Q: What does r²SCAN give for Gd,Nb-codoped polar orthorhombic HfO2 (Pca2₁) with 3.12% Gd and 3.12% Nb on the cation sites (fully relaxed, one Hf30GdNbO64 SQS, uniform switching through the tetragonal P4_2/nmc structure) (remark: the same calculation in r2SCAN+rVV10 missed its lab check; real films switch at far lower fields)?
A: The intrinsic Ec from the steepest slope of the path (forward) is 16.7 MV/cm and the theoretical intrinsic coercivity from the steepest slope of the polarization-reversal path, backward is 15.9 MV/cm.

Task: estimate the HSE06 result for V_Si near the fully strained Si0.75Ge0.25/Si(001) heterointerface (3.4 Å from interface 1 on the Si0.75Ge0.25 side, site with 4 Si neighbors) (remark: one site in one model; a nearby site is lower; a lower state of another sort isn't counted; this method missed its lab check).
Answer: 0/-2 CTL relative to the Si0.75Ge0.25 VBM 0.39 eV, CTL (0/-2) depth below the Si0.75Ge0.25 CBM 0.52 eV, thermodynamic transition level ε(0/-2) relative to the Si valence band maximum 0.65 eV and EC − Et (0/-2, Si) 0.47 eV

Q: What does HSE06 on r²SCAN geometries give for an O atom (neighbours Zn at 1.96 Å (which has 4 O), Zn at 1.98 Å (4 O), In at 2.19 Å (6 O), In at 2.22 Å (4 O); 2.51 Å from the defect) at an O vacancy (charge 0; the missing O was bonded to 2 In and 1 Zn; nearest metals In at 1.6 Å, In at 1.7 Å, Zn at 2.2 Å, Ga at 3.2 Å and Zn at 3.3 Å) in low-density a-InGaZnO4 model with ρ = 5.24 g·cm⁻³ (remark: such values missed their lab check; a learned potential made the glass)?
A: The ¹⁷O QCC (C_Q) is -2.09 MHz and the quadrupole asymmetry parameter η is 0.69.

Q: What does r²SCAN give for polar o-ZrO2 with 6.25% of the cations replaced by Y and 1.56% of the O sites left vacant as compensation (biaxially strained (0%) (001) film, one Zr30Y2O63 special quasi-random supercell, monodomain state, direction 1 the long axis and direction 3 the polar axis, with P measured from fluorite) (remark: not checked against measurements)?
A: The effective thin-film piezoelectric coefficient d33,f (substrate-clamped, along the surface normal) is -3.50 pm/V.

Task: estimate the r²SCAN+rVV10//rev-vdW-DF2 result for the reaction CCCHCHCHCC* + O* → CCCHCCHCC* + OH* on Ru(10-15) (remark: the same calculation in rev-vdW-DF2 missed its lab check).
Answer: reaction barrier referenced to the separately adsorbed reactants 1.52 eV

Q: What does ωB97X-D3(BJ) give for the MoOCl4···Si(NH2)(OSiH3)3 pre-reactive complex leading to Mo(NHSi(OSiH3)3)(OH)Cl4 in the gas phase (singlet; second reactant: a molecular model of an amino group on oxide; surface modeled: silicon oxynitride)?
A: The d(H–N) for the bond broken by the reaction is 1.02 angstrom, the H-N Mayer bond order (bond broken by the reaction) is 0.91, the r(Mo–N) for the bond made in the reaction is 2.27 angstrom, the molybdenum-nitrogen bond order from Mayer analysis for the bond that the reaction forms is 0.50, the r(H–O) for the bond made in the reaction is 3.38 angstrom and the hydrogen-oxygen bond order from Mayer analysis for the bond that the reaction forms is 0.00.

Task: estimate the CCSD(T)//ωB97X-D3(BJ) result for the gas-phase dissociative ionization e⁻ + RhOBr2 → RhOBr + Br⁺ + 2 e⁻ (remark: not checked against measurements; some of this molecule's thresholds have a large triples correction).
Answer: thermochemical threshold at 0 K 14.14 eV

Q: What does ωB97X-D3(BJ) give for gaseous ZrH2F⁻ (triplet, anion of: fluorodihydridozirconium) (remark: a ground state's spin is unsure)?
A: The harmonic wavenumber of normal mode 1 of 6 in order of increasing frequency is 141 cm⁻¹, the harmonic wavenumber of normal mode 2 of 6 in order of increasing frequency is 254 cm⁻¹, the harmonic wavenumber of normal mode 3 of 6 in order of increasing frequency is 447 cm⁻¹, the harmonic wavenumber of normal mode 4 of 6 in order of increasing frequency is 575 cm⁻¹, the harmonic wavenumber of normal mode 5 of 6 in order of increasing frequency is 1302 cm⁻¹ and the harmonic wavenumber of normal mode 6 of 6 in order of increasing frequency is 1387 cm⁻¹.

Task: estimate the r²SCAN+rVV10 result for the point defect Ni_i in 2H-molybdenum(IV) selenide.
Answer: net atomic charge of Ni from Bader analysis, defect charge state +1 0.33 e and net atomic charge of Ni from Bader analysis, defect charge state 0 0.24 e

Q: What does r²SCAN give for the point defect Os_C in diamond (carbon) (total magnetic moment 1 μB for q = +1 and 0 μB for q = 0) (remark: one charge would lose its carrier to a band)?
A: The ΔQ (+1/0) is 0.21 amu^½ Å and the largest atom displacement on changing charge state, +1/0 is 0.01 angstrom.

Q: What does r²SCAN ΔSCF on r²SCAN+rVV10 geometries give for a Cl atom (bonded to Mo, and to Ir of the surface; Cl-Mo 2.72 Å, Cl-surface Ir 2.38 Å) of intact adsorbed MoO2Cl2 on pristine Ir(111) (0.98 nm⁻² coverage) (remark: not checked against measurements; partly dissociated, with a bond stretched by over 18%; at best metastable, as a reacted form is lower)?
A: The BE(Cl 2p3/2) + Φ(adsorbate-free surface) − BE(Cl 2p3/2, Cl bonded to Mo in MoO2Cl2 gas) is -3.34 eV, the initial-state component of the Cl 2p3/2 binding energy shift with respect to Cl bound to Mo in gaseous MoO2Cl2, vacuum-referenced by adding the adsorbate-free surface's work function is -0.51 eV and the screening term in ΔEB(Cl 2p3/2) relative to Mo-bound Cl in MoO2Cl2(g), with the adsorbate-free work function φ added to the Fermi-referenced EB is -2.83 eV.

Task: estimate the binary-encounter-Bethe (BEB) theory on Hartree-Fock orbitals with an ωB97M-V threshold result for gaseous HfCl3 (name: hafnium trichloride) (remark: not checked against measurements; Hartree-Fock's electronic state may differ from DFT's).
Answer: total EI cross section (70 eV) 13.0 Å², total EI cross section (100 eV) 12.5 Å², total EI cross section (200 eV) 9.69 Å², total EI cross section (500 eV) 5.59 Å² and total EI cross section (1000 eV) 3.36 Å²

Q: What does LC-ωPBE-D3(BJ)/SMD//B3LYP-D4 give for the aqueous cleavage of the Si-Si bond of Si(SiH3)(CH3)(OH)-SiH3 (a cluster model of silicon with carbon) by F⁻ (with 3 extra explicit water molecules and 1 M etchant, via an associative route) (remark: this method missed its lab check; the change with temperature is unreliable)?
A: The decadic logarithm of the Eyring–Polanyi rate per bond in s⁻¹ at 80 °C with etchant at 1 mol dm⁻³ is -1.0.

Task: estimate the HSE06 result for Mg_Hf–N_O in monoclinic hafnium(IV) oxide (P21/c) (most stable configuration of each charge state) (remark: the supercell may bias an open shell's anisotropy; not checked against measurements).
Answer: thermodynamic transition level ε(+2/+1) relative to the valence band maximum at a hydrostatic volumetric strain of -1.5% 1.968 eV, thermodynamic transition level ε(+2/+1) relative to the valence band maximum at a hydrostatic volumetric strain of +1.5% 2.053 eV, CTL (+2/+1) referenced to the valence band edge, +2% in-plane biaxial strain on (001) 1.988 eV, CTL (+2/+1) referenced to the valence band edge at -1% strain, uniaxial loading along [100] 2.065 eV and CTL (+2/+1) referenced to the valence band edge at +1% strain, uniaxial loading along [100] 1.944 eV

Q: What does PBEsol give for a (111) superlattice of perovskite SrTiO3 and LaAlO3 (2 and 2 cation planes in turn, stress-free, space group P1) (remark: not checked against measurements; functionals give different space groups)?
A: The theoretical band gap is 2.75 eV.

Q: What does RPBE//r²SCAN+rVV10 give for the ligand transfer F* + SiCl4 → Cl* + SiFCl3, which hands Cl to a top In atom (originally bonded to 6 F) on InF3(01-12) (1.17 nm² surface cell) (remark: not checked against measurements)?
A: The adsorption energy of the unreacted molecule (negative = exothermic) is 0.37 eV, the reaction energy from the separated reactants to the separated products is -0.68 eV, the reaction energy to the adsorbed products, referenced to the separated reactants, excluding desorption is -0.13 eV and the product desorption energy is -0.54 eV.

Q: What does r²SCAN ΔSCF on r²SCAN+rVV10 geometries give for a surface Ti atom (bonded to 5 N, and to O of the adsorbate; level with the adsorbate-free surface's top heavy atom; one of 2 alike) beside reacted HCOOH (split into CHO2 (on Ti) and H (on N)) on bare TiN(100) (coverage 0.86 per nm²) (remark: its lab check passed, but had no case like this; its calibration, in a metal, may not carry over; other products may be lower)?
A: The EB(Ti 2p3/2) (EF = 0, calibrated to one experimental line) is 454.98 eV.

Q: What does HSE06 on r²SCAN+rVV10 geometries give for a vdW bilayer of In2S3 with α-In2Se3-type layers stacked AbBcA BaCcB and their four-coordinate sides pointing away from each other (site letters run upward, anions uppercase, external field D/ε0 measured along the upward normal, nuclei fixed, step = V_above − V_below in vacuum once the external field's own potential is taken out) (remark: not checked against measurements)?
A: The potential step at an applied field of -2 V/nm is -3063.2 mV, the potential step at an applied field of 0 V/nm is -9.8 mV and the potential step at an applied field of 2 V/nm is 3044.2 mV.

Q: What does PBEsol+SOC + Landauer transport give for the Σ5 (310)[001] symmetric tilt grain boundary in CsCl-type IrAl (remark: the same calculation in r2SCAN missed its lab check on pure metals' clean boundaries)?
A: The specific resistance is 5.13 fΩ m², the mean probability of electron backscattering at the interface is 61.7 % and the area-normalized Landauer conductance is 0.1204 ×10¹⁵ S/m².

Q: What does HSE06 on r²SCAN geometries give for an O atom (bonded to 2 Ga and 1 Zn at 1.81 to 2.02 Å) in amorphous indium gallium zinc oxide with an atomic ratio of In:Ga:Zn = 1:2:1 (defect-free, melt-quenched sample 4) (remark: such values missed their lab check; a learned potential made the glass)?
A: The ¹⁷O QCC (C_Q) is 5.80 MHz.

Task: estimate the r²SCAN result for the point defect Mn_Ti in TiAl3 (titanium trialuminide) (I4/mmm) (element-rich limits at μi = μi(pure element) or where a vacancy formation energy reaches zero, other compounds neglected) (remark: not checked against measurements).
Answer: Mn impurity formation energy in the Ti-rich limit, referenced to bulk Mn 1.06 eV and Mn impurity formation energy in the Al-rich limit, referenced to bulk Mn -0.68 eV

Q: What does RPBE//rev-vdW-DF2 give for the reaction Al(CH3)3Cl* → Al(CH3)3* + Cl* on Cu(111) (remark: this method puts whole depositions too far uphill)?
A: The ΔrE for separately adsorbed species is 0.09 eV.

Task: estimate the rev-vdW-DF2 result for Mo(HF)NF3 adsorbed on the Mo/N-terminated (001) surface of β-Mo2N (remark: this method missed its lab check; some starts fell apart, so it may be short-lived).
Answer: formation energy referenced to solid Mo and gas-phase HF, NH3 and H2 -4.64 eV

Q: What does HSE06 give for o-Hf0.5Zr0.5O2 (Pca2₁, polar) with 3.12% of O sites vacant and uncompensated (cell and ions relaxed to zero stress, single Hf16Zr16O62 SQS cell, single-domain state, 1 along the long axis, 3 along P measured from the fluorite phase) (remark: not checked against measurements)?
A: The second-order elastic constant C11 is 367 GPa, the second-order elastic constant C22 is 397 GPa, the second-order elastic constant C33 is 374 GPa, the second-order elastic constant C23 is 125 GPa, the second-order elastic constant C13 is 105 GPa and the second-order elastic constant C12 is 143 GPa.

Q: What does transition-state theory on ωB97M-V//r²SCAN+rVV10 give for the reaction O-H* + Hf(NMe2)4 → O-Hf(NMe2)3* + HNMe2 (Hf(NMe2)4 = tetrakis(dimethylamido)hafnium) at a full inhibitor layer of dichlorodimethylsilane (bound by SiMe2Cl2 + H* → SiC2H6Cl* + HCl; 2.8 per nm²), less one molecule per cell, on amorphous SiO2 with 4.1×10¹⁴ OH/cm² (lateral cell area 1.45 nm², under 10 Pa of gas) (remark: not checked against measurements; from a constrained structure, not a true saddle; one patch of a glass that a learned potential made; the slab has a lower form; with estimated vibrations)?
A: The Arrhenius parameter Ea for the rate constant from the adsorbed state at 250 °C is 0.08 eV, the log10 k_fwd (k_fwd in s⁻¹, adsorbed reactant) at 250 °C is 9.2, the common logarithm of the rate coefficient for the reverse process (per second) at 250 °C is 0.6 and the log10 of the reactive uptake coefficient at 250 °C is -2.3.

Task: estimate the HSE06 result for Ge on W's site in WO3 (P21/c) (remark: a charge may not be stable; a further charge may be stable).
Answer: q_min (lowest stable charge state) -2 e

Task: estimate the BEEF-vdW on rev-vdW-DF2 geometries result for an ordered monolayer of the alcohol C4H10O (R-OH → RO* + H*, R = butyl, H* on a surface anion) on bare Cu2O(111) surface (3.23 × 10¹⁴ molecules/cm², 1 per cell) (remark: not checked against measurements; a non-stoichiometric surface may be more stable; protons moved, so the layer isn't quite the equation's product; includes a rearrangement of the surface).
Answer: ΔE_rxn per molecule (vs uncoated surface + gas, negative if favourable) -1.19 eV

Q: What does rev-vdW-DF2//r²SCAN+rVV10 give for the etch step (*Ge)3GeF + HCl(g) → (*Ge)2GeClF + *GeH (HCl breaking the Ge-Ge back bond) on Ge(111), with one H on each top Ge atom (1.25 nm² cell) (remark: r2SCAN+rVV10 missed its lab check on barriers)?
A: The activation energy Ea with respect to the adsorbed reactant state is 1.73 eV, the saddle-point energy relative to the separated-reactant asymptote is 1.42 eV and the reverse activation barrier is 1.21 eV.

Task: estimate the rev-vdW-DF2 on r²SCAN+rVV10 geometries result for one Zr atom on a free-standing trigonal-prismatic (1H) MoSe2 monolayer lacking one Se atom in the upper face and the Se atom directly beneath it (remark: not checked against measurements; leaving the opening costs more).
Answer: permeation barrier across the sheet, referenced to the landing site 2.30 eV

Q: What does rev-vdW-DF2 + harmonic transition-state theory give for outward diffusion of H at the Si-terminated tetragonal MoSi2(112) surface (1.2 H atoms/nm², from its most stable site 2.15 to 4.3 Å deep to that up to 2.15 Å deep, no tunneling) (remark: not checked against measurements)?
A: The base-10 logarithm of the rate constant in s⁻¹ at 200 °C is 12.6, the base-10 logarithm of the rate constant in s⁻¹ at 300 °C is 12.7 and the base-10 logarithm of the rate constant in s⁻¹ at 400 °C is 12.8.

Task: estimate the LAK on r²SCAN geometries result for an O atom (bonded to 3 Ga at 1.85 to 1.99 Å) (the lower in coupling of 2 such) in amorphous indium gallium zinc oxide with an atomic ratio of In:Ga:Zn = 2:2:1 (defect-free, melt-quenched sample 7) (remark: such values missed their lab check; a learned potential made the glass).
Answer: ¹⁷O QCC (C_Q) 3.88 MHz

Q: What does r²SCAN+rVV10 give for a shorted capacitor of wurtzite AlN (0001) between Pt(111) electrodes (16 cation planes thick, fcc Pt strained to fit the film, abrupt single-domain model) (remark: not checked against measurements; an electrode reconstructed)?
A: The Ez in the film (+z along the out-of-plane polarization) is 0.0 MV/cm.